NbTaMo4 (space group Cmmm, No. 65) by DFT-LDA -> electronic density of states near the Fermi level (within about 0.2 eV) 0.452 states/eV per atom
LaGa2Ge2 (space group I4/mmm, No. 139) by BEEF-vdW -> electronic density of states near the Fermi level (within about 0.2 eV) 0.381 states/eV per atom
CrB-type VB (space group Cmcm, No. 63), -1.6% [010] uniaxial strain by HSE06 hybrid DFT -> electronic density of states near the Fermi level (within about 0.2 eV) 0.203 states/eV per atom, ⟨vF⟩ 4.736 10⁵ m/s, energy relative to the unstrained structure 5.064 meV/atom, σ_uniaxial (tensile > 0) -11.80 GPa
Hf2Ta2CN3 (space group Cmmm, No. 65), lattice parameters set to Hf2Zr2CN3 values by r2SCAN meta-GGA -> electronic density of states near the Fermi level (within about 0.2 eV) 0.287 states/eV per atom
Ag2InSnSb2 (space group R3m) by AM05 -> electronic density of states near the Fermi level (within about 0.2 eV) 0.410 states/eV per atom
Y2RuCoZn (space group Imm2, No. 44) by optB88-vdW -> electronic density of states near the Fermi level (within about 0.2 eV) 0.780 states/eV per atom
AgNiCu2 (space group Pmm2, No. 25) by optPBE-vdW -> electronic density of states near the Fermi level (within about 0.2 eV) 0.509 states/eV per atom, ⟨vF⟩ 4.779 10⁵ m/s
PdTeSe (space group P21/m) by SCAN -> electronic density of states near the Fermi level (within about 0.2 eV) 0.407 states/eV per atom, relative energy E_rel (reference: P3m1 structure) 6.53 meV/atom
Ba4LiZn (space group P4/mmm) by optPBE-vdW -> electronic density of states near the Fermi level (within about 0.2 eV) 1.246 states/eV per atom
Ni2Si (space group P-62m, No. 189) by BEEF-vdW -> electronic density of states near the Fermi level (within about 0.2 eV) 0.393 states/eV per atom
SnSi2Ge3 (space group P3m1, No. 156), ε_biax = -1.5% in the (0001) plane by AM05 -> electronic density of states near the Fermi level (within about 0.2 eV) 0.113 states/eV per atom, energy relative to the unstrained structure 5.128 meV/atom, average in-plane stress (tensile positive) -2.296 GPa
AuAg2Zn (space group P4/mmm, No. 123), lattice parameters set to AuCu2Zn values by rMS-RPBEl -> electronic density of states near the Fermi level (within about 0.2 eV) 0.262 states/eV per atom, ⟨vF⟩ 10.32 10⁵ m/s
Ti5MoSb2 (space group P-4m2) by HSE06 hybrid DFT -> electronic density of states near the Fermi level (within about 0.2 eV) 0.997 states/eV per atom
WNi2 (space group P6/mmm, No. 191) by DFT-LDA -> electronic density of states near the Fermi level (within about 0.2 eV) 0.740 states/eV per atom, ⟨vF⟩ 4.472 10⁵ m/s
TiPt4Al3 (space group I4/mmm, No. 139) by GGA-PBEsol -> electronic density of states near the Fermi level (within about 0.2 eV) 0.443 states/eV per atom
Zr6WPt (space group I4/mmm, No. 139), -1.6% [110] uniaxial strain by HSE06 hybrid DFT -> electronic density of states near the Fermi level (within about 0.2 eV) 0.803 states/eV per atom, energy relative to the unstrained structure 2.766 meV/atom, σ_uniaxial (tensile > 0) -2.818 GPa
Hf3ZrO2S2 (space group P3m1, No. 156) by HISS -> electronic density of states near the Fermi level (within about 0.2 eV) 0.248 states/eV per atom
Ca3Mg3Ga2 (space group P-62m, No. 189) by EV93 -> electronic density of states near the Fermi level (within about 0.2 eV) 0.559 states/eV per atom
LaCu2AsP (space group I4mm, No. 107), lattice parameters set to LaRu2AsP values by MS1 -> electronic density of states near the Fermi level (within about 0.2 eV) 0.335 states/eV per atom
AgAl4 (space group R-3m) by DFT-LDA -> electronic density of states near the Fermi level (within about 0.2 eV) 0.313 states/eV per atom
CaHgNi4 (space group F-43m, No. 216) by GGA-PBEsol -> electronic density of states near the Fermi level (within about 0.2 eV) 1.238 states/eV per atom, spin polarisation of the electronic states near the Fermi level -6.10 %, VRH shear modulus G 63.54 GPa, polycrystalline Young's modulus (Hill) 164.9 GPa, elastic stiffness coefficient c11 208.5 GPa, elastic stiffness coefficient c12 99.65 GPa
TiZn2 (space group P-3m1, No. 164) by HSE06 hybrid DFT -> electronic density of states near the Fermi level (within about 0.2 eV) 0.421 states/eV per atom
AgCuAl2 (space group Cmme, No. 67) by r2SCAN meta-GGA -> electronic density of states near the Fermi level (within about 0.2 eV) 0.267 states/eV per atom
In8SnPb (space group C2/m, No. 12), ε_biax = -0.8% in the (010) plane by r2SCAN meta-GGA -> electronic density of states near the Fermi level (within about 0.2 eV) 0.416 states/eV per atom
Ta (space group Pm-3n) by optB86b-vdW -> electronic density of states near the Fermi level (within about 0.2 eV) 1.001 states/eV per atom
Ca6Al2O (space group C2/m, No. 12) by HSE12s -> electronic density of states near the Fermi level (within about 0.2 eV) 0.689 states/eV per atom
VCrB2 (space group Amm2), at 2.5 GPa by HSE06 hybrid DFT -> electronic density of states near the Fermi level (within about 0.2 eV) 0.346 states/eV per atom, ⟨vF⟩ 4.993 10⁵ m/s
MgLaAg2Al (space group I-4m2, No. 119) by HSEsol -> electronic density of states near the Fermi level (within about 0.2 eV) 0.597 states/eV per atom
V4GaSi (space group P4/mmm, No. 123) by GGA-PBEsol -> electronic density of states near the Fermi level (within about 0.2 eV) 0.770 states/eV per atom, VRH shear modulus G 92.65 GPa, polycrystalline Young's modulus (Hill) 238.9 GPa, elastic stiffness coefficient c11 268.8 GPa, elastic stiffness coefficient c12 172.7 GPa, elastic stiffness coefficient c13 124.3 GPa
VPd2Au (space group P4/mmm, No. 123), +1.5% [100] uniaxial strain by TM -> electronic density of states near the Fermi level (within about 0.2 eV) 0.871 states/eV per atom, ⟨vF⟩ 4.076 10⁵ m/s, energy relative to the unstrained structure 2.734 meV/atom, σ_uniaxial (tensile > 0) 3.419 GPa
1T-TiTe2, under +1.5% shear between [1-100] and [11-20] by DFT-LDA -> electronic density of states near the Fermi level (within about 0.2 eV) 0.469 states/eV per atom, ⟨vF⟩ 4.445 10⁵ m/s, energy relative to the unstrained structure 0.600 meV/atom, shearing stress (τ) 0.525 GPa
VPt2 (space group Cmcm, No. 63) by v2-sregTM -> electronic density of states near the Fermi level (within about 0.2 eV) 0.923 states/eV per atom